Computed values

1. Y3Ga5O12 (Ia-3d), interstitial Ga, in the growth that favours it most: r2SCAN with HSE06 band edges energy of defect formation with the Fermi level at the gap centre 1.78 eV
2. Pb3GeO5 (P21), Sb_Ge center, in the growth regime where the defect forms most readily: r2SCAN with HSE06 band edges energy of defect formation with the Fermi level at the gap centre 0.81 eV
3. Ba3Zr2O7 (I4/mmm), Nb on Zr's site, in the growth that favours it most: r2SCAN with HSE06 band edges (remark: further charges may be stable) energy of defect formation with the Fermi level at the gap centre -1.48 eV
4. yttrium orthoaluminate (Pnma, #62), substitutional manganese on the yttrium site, growth conditions giving the lowest defect formation energy: r2SCAN with HSE06 band edges energy of defect formation with the Fermi level at the gap centre 0.61 eV
5. monoclinic RbTaO3 (C2/m), Mo_Ta center, 4i, frac. coords. 0.26 0 0.7, growth conditions minimizing the defect's E_form: r2SCAN with HSE06 band edges energy of defect formation with the Fermi level at the gap centre 0.09 eV
6. CdI2-type HfS2, Nb_Hf center, in the growth regime where the defect forms most readily: r2SCAN+rVV10 with HSE06 band edges energy of defect formation with the Fermi level at the gap centre 0.50 eV
7. In3GaO6 (R-3), Mn_Ga center, lattice site 3a (0 0 0), growth environment most favourable for its incorporation: r2SCAN with HSE06 band edges (remark: further charges may be stable) energy of defect formation with the Fermi level at the gap centre -1.16 eV
8. LiNbCl6 (R-3), Mo_Nb center, in the growth regime where the defect forms most readily: r2SCAN+rVV10 with HSE06 band edges (remark: The perfect crystal gains by a distortion that a defect or a carrier set off in another calculation, so it is probably unstable at 0 K, and these numbers are for the undistorted form) energy of defect formation with the Fermi level at the gap centre 0.96 eV